DFT results

hafnon (hafnium silicate), La_Hf, charge +1, spin 1, about C1 symmetry, nucleus: O with 1 Si at 1.65 Å and 1 Hf at 2.09 Å, with the most spin, mean of 2 alike
functional: r2SCAN on HSE06 geometries
remark: the defect's images may have set the spin's place
¹⁷O quadrupole coupling constant: -7.77 MHz
∫(ρ↑ − ρ↓) dV over the atom's Voronoi cell: 0.495 electrons

α-aluminum oxide, Cu_i-Ca_Al pair, charge +2, spin 1, about C1 symmetry, nucleus: O with 1 Cu at 1.92 Å and 4 Al at 1.95 to 2.11 Å, 1.92 Å from the atom with the most spin
functional: r2SCAN on HSE06 geometries
¹⁷O quadrupole coupling constant: -3.58 MHz
∫(ρ↑ − ρ↓) dV over the atom's Voronoi cell: 0.165 electrons

alpha-quartz SiO2 (P3221), Ir on Si's site, charge -1, spin 1, about C2 symmetry, nucleus: O with 2 Si at 1.59 to 1.61 Å, 4.35 Å from the atom with the most spin, mean of 2 alike
functional: r2SCAN on HSE06 geometries
¹⁷O quadrupole coupling constant: -5.03 MHz
∫(ρ↑ − ρ↓) dV over the atom's Voronoi cell: 0.002 electrons

rutile SnO2, Re incorporated on the Sn sublattice, charge +2, spin 1/2, about D2h symmetry, nucleus: O with 3 Sn at 2.04 to 2.07 Å, 5.67 Å from the atom with the most spin, mean of 4 alike
functional: r2SCAN on HSE06 geometries
¹⁷O quadrupole coupling constant: 6.39 MHz
∫(ρ↑ − ρ↓) dV over the atom's Voronoi cell: 0.001 electrons

monoclinic ZrO2 (P21/c), Ge on Zr's site next to a vacancy of O, charge +1, spin 1/2, on the O site with 3 Zr at a mean 2.09 Å, about C1 symmetry, nucleus: O with 3 Zr at 2.10 to 2.20 Å, 2.45 Å from the atom with the most spin
functional: PBEsol on HSE06 geometries
remark: this charge is never the stable one; the sign means little, as η is near 1
¹⁷O quadrupole coupling constant: 0.33 MHz

HZO (Pc, #7), N_O-Ga_Hf pair, polar orthorhombic phase, Hf and Zr in alternate (001) planes, charge -1, spin 1/2, on the O site with 2 Hf and 1 Zr at a mean 2.11 Å, about C1 symmetry, nucleus: O with 1 Hf at 2.03 Å and 2 Zr at 2.03 to 2.13 Å, 2.91 Å from the atom with the most spin
functional: r2SCAN on HSE06 geometries
remark: this charge is never the stable one
¹⁷O quadrupole coupling constant: -1.00 MHz
∫(ρ↑ − ρ↓) dV over the atom's Voronoi cell: 0.017 electrons

monoclinic HfO2 (P21/c), Hg on Hf's site, charge -3, spin 1/2, about C1 symmetry, nucleus: O with 3 Hf at 2.07 to 2.16 Å, 2.64 Å from the atom with the most spin
functional: r2SCAN on HSE06 geometries
remark: this charge is never the stable one
¹⁷O quadrupole coupling constant: 0.48 MHz
∫(ρ↑ − ρ↓) dV over the atom's Voronoi cell: 0.048 electrons

rutile TiO2 (P42/mnm), Re on Ti's site, charge 0, spin 3/2, about D2h symmetry, nucleus: O with 2 Ti at 1.95 Å and 1 Re at 2.00 Å, 2.0 Å from the atom with the most spin, mean of 4 alike
functional: HSE06
remark: the sign means little, as η is near 1
¹⁷O quadrupole coupling constant: 2.75 MHz
quadrupole asymmetry parameter: 1

bixbyite indium(III) oxide (Ia-3, #206), Mo_In-Ga_In pair, charge +2, spin 1/2, on the In site with 6 O at a mean 2.19 Å and the In site with 6 O at a mean 2.19 Å, about C1 symmetry, nucleus: O with 1 Mo at 1.95 Å and 3 In at 2.29 to 2.32 Å, 1.95 Å from the atom with the most spin
functional: r2SCAN on HSE06 geometries
¹⁷O quadrupole coupling constant: 2.37 MHz
∫(ρ↑ − ρ↓) dV over the atom's Voronoi cell: 0.051 electrons

periclase (magnesium oxide), F_O-F_O pair, charge +1, spin 1/2, about D2h symmetry, nucleus: O with 6 Mg at 2.09 to 2.10 Å, 4.66 Å from the atom with the most spin, mean of 8 alike
functional: r2SCAN on HSE06 geometries
remark: this charge is never the stable one
¹⁷O quadrupole coupling constant: 0.03 MHz
∫(ρ↑ − ρ↓) dV over the atom's Voronoi cell: 0.003 electrons

beta-gallium(III) oxide, Va_O-C_O pair, charge -1, spin 1/2, on the O site with 3 Ga at a mean 1.91 Å and the O site with 4 Ga at a mean 2.01 Å, about Cs symmetry, nucleus: O with 3 Ga at 1.83 to 1.95 Å, 4.31 Å from the atom with the most spin
functional: r2SCAN on HSE06 geometries
remark: this charge is never the stable one
¹⁷O quadrupole coupling constant: 5.06 MHz
∫(ρ↑ − ρ↓) dV over the atom's Voronoi cell: 0.005 electrons

α-quartz germania (P3121, #152), Mg_Ge, charge +2, spin 2, about C1 symmetry, nucleus: O with 2 Ge at 1.75 to 1.76 Å, 5.56 Å from the atom with the most spin
functional: r2SCAN on HSE06 geometries
remark: a lower, rearranged state exists; the ground state is unsure
¹⁷O quadrupole coupling constant: -6.81 MHz
∫(ρ↑ − ρ↓) dV over the atom's Voronoi cell: 0.040 electrons

antiferrodistortive STO, vanadium dopant on a Ti site, charge 0, spin 1/2, about C1 symmetry, nucleus: O with 1 V at 1.93 Å, 1 Ti at 1.96 Å and 2 Sr at 2.67 to 2.73 Å, 1.93 Å from the atom with the most spin
functional: r2SCAN on HSE06 geometries
remark: some of the distortion may be the host's own
¹⁷O quadrupole coupling constant: -2.10 MHz
∫(ρ↑ − ρ↓) dV over the atom's Voronoi cell: 0.022 electrons

wurtzite zinc oxide, S_O-S_O pair, charge +1, spin 1/2, about Cs symmetry, nucleus: O with 4 Zn at 1.93 to 1.99 Å, 3.36 Å from the atom with the most spin, mean of 4 alike
functional: r2SCAN on HSE06 geometries
remark: this charge is never the stable one
¹⁷O quadrupole coupling constant: -0.64 MHz
∫(ρ↑ − ρ↓) dV over the atom's Voronoi cell: 0.014 electrons